First-principles data

Fe(acac)3 adsorbed on α-cristobalite SiO2(101) with 4.9 single silanols per nm² (adsorbed without dissociation, 0.61/nm²) was studied in ωB97M-V//r2SCAN+rVV10 (remark: the same calculation in r2SCAN+rVV10 missed its lab check), where its binding energy to the surface (negative if bound) equals -1.52 eV.